Calculated properties

[HSE06+BSE] Ca3PbF8 (calcium lead fluoride) (space group No. 221): binding energy E_bind of the lowest momentum-direct exciton = 1.441 eV, lowest optically allowed excitonic transition energy = 5.643 eV, refractive index n at 589 nm with electron-hole interaction = 1.683
[DFT (PBEsol)] NbVSi (niobium vanadium silicide) (space group No. 129): E_form = -0.67 eV atom⁻¹
[r2SCAN meta-GGA] Al4SiGe3P4 (space group No. 8), under biaxial strain of -1% in the (001) plane: cell volume per atom = 20.9 Å^3/atom
[r2SCAN meta-GGA] Cs2SnCl3I (space group I4mm): electron band mass = 0.28 m₀
[DFT (PBEsol)] KGaSe3 (potassium gallium selenide) (space group No. 36): highest zone-center phonon frequency of the computed cell = 216.0 cm^-1
[DFT-LDA] LaSn3P4 (lanthanum tin phosphide) (space group No. 221): compression modulus = 79 GPa
[DFT-LDA] intermetallic MoCo3 (space group No. 221): DOS near EF (about ±0.4 eV) = 0.988 states/eV per atom, electron spin polarization in an energy window around EF = -4.16 %, largest on-site spin moment = 0.265 Bohr magnetons
[rVV10] PNO2Br6 (space group No. 12) (remark: doubtful): reciprocal of the direction-averaged inverse hole effective mass = 1.813 m₀
[MACE-MPA-0 (machine-learned potential)] Al4TiO8 (aluminum titanium oxide) (space group No. 12): compression modulus = 166 GPa
[BLYP+D4+SOC] FrLi3S2 (francium lithium sulfide) (space group No. 164): lowest ω_opt(Γ) (< 0 if imaginary) = 38.14 cm^-1
[DFT (PBEsol)] YIn2GaN4 (yttrium indium gallium nitride) (space group No. 111), lattice fixed to that of YScIn2N4 (remark: without LO-TO splitting): highest optical phonon frequency at Γ = 583 cm^-1
[SCAN] intermetallic TaAu3 (space group No. 187): DOS near EF (about ±0.2 eV) = 0.409 states/eV per atom, avg. Fermi velocity vF = 6.465 10⁵ m/s, energy difference ΔE with respect to the P4/mmm phase = 84.93 meV/atom